Calculated properties

Calculations on a neutral missing selenium atom (VSe) in K5CoSeO2 (P4/mmm) (pure-element reservoirs, 36-atom supercell) with DFT-HSE06 (remark: doubtful: it includes the strain energy of another functional's geometry) yield an E_f of 4.42 eV.

With BLYP, we obtain for a neutral Rh vacancy in CrFe4Rh (F-43m) (24-atom cell, from the pure elements) (remark: doubtful: it includes the strain energy of another functional's geometry) an E_f of 2.31 eV.

With DFT-r2SCAN, we obtain for a neutral aluminum-on-indium antisite (AlIn) (site 1 of 3) in In3Ga4AlAs8 (Amm2) (pure-element reservoirs, 32-atom supercell) an E_f of -0.57 eV.

Calculations on a neutral As vacancy (site 3 of 8) in In3Ga5As8 (R3m) (48-atom cell, from the pure elements) with PET-OMAD-S (machine-learned potential) yield an E_f of 2.81 eV.

With PET-OMAD-S (machine-learned potential), we obtain for a neutral Ga vacancy (next to 3 N and 1 P) in Ga5AlN3P3 (Cm) (36-atom cell, from the pure elements) an E_f of 4.14 eV.

With SevenNet-l3i5+D3(BJ) (machine-learned potential), we obtain for a neutral Te vacancy (site 2 of 5) in Bi2Sb4Se4Te5 (P1) (30-atom cell, from the pure elements) an E_f of 1.59 eV.

Calculations on neutral carbon in an interstitial position (C_i) in Hf4Mn (I4/m) (25-atom supercell, Hf-rich conditions) with DFT-r2SCAN yield an E_f of -1.69 eV.

Calculations on a neutral N interstitial in HfZr2N3 (P-6m2) (48-atom cell, from the pure elements) with DFT-PBEsol yield an E_f of 2.78 eV.